Simulation summary

[RPBE] ReTa2B2 (1 1 1) surface (Pmmn): adsorption energy of N by RPBE = -1.63 eV
[RPBE] Al2Ru3Hf (11-20) surface (P-3m1): adsorption energy of N by RPBE = -0.66 eV
[RPBE] Ti3MnCu2Se8 (0001) surface (R-3m): adsorption energy of N by RPBE = 0.70 eV
[RPBE] WTaB2 (P21/m): adsorption energy of N by RPBE = -1.13 eV
[RPBE] cobalt monoboride (2 1 0) surface (Pnma): adsorption energy of N by RPBE = -0.06 eV
[RPBE] C15 LuRh2 (Fd-3m), (100) surface: adsorption energy of N by RPBE = -0.21 eV, adsorption energy of O by RPBE = -1.04 eV, adsorption energy of N less that of O by RPBE = 0.83 eV
[RPBE] Tc4YGe2 (1 1 0) surface (P42/mnm): adsorption energy of N by RPBE = -0.51 eV
[RPBE] Zn3Cu2Th (0001) surface (P6/mmm): adsorption energy of N by RPBE = -0.46 eV
[RPBE] InNi2Nd2 (0 1 0) surface (Cmmm): adsorption energy of N by RPBE = -0.64 eV
[RPBE] Al2BiSb (Pmc21), (010) surface: adsorption energy of N by RPBE = 0.96 eV
[RPBE] W2Ru3Os3 (P-3m1), (0001) surface, slab: large: adsorption energy of N by RPBE = -1.06 eV, adsorption energy of O by RPBE = -0.76 eV, adsorption energy of N less that of O by RPBE = -0.30 eV
[RPBE] SrTi2N3 (Immm), (011) surface: adsorption energy of N by RPBE = 0.13 eV
[RPBE] B2 RhY (1 1 0) surface (Pm-3m): adsorption energy of N by RPBE = -0.45 eV
[RPBE] AlRuLu (1 0 1) surface (Pnma): adsorption energy of N by RPBE = -0.89 eV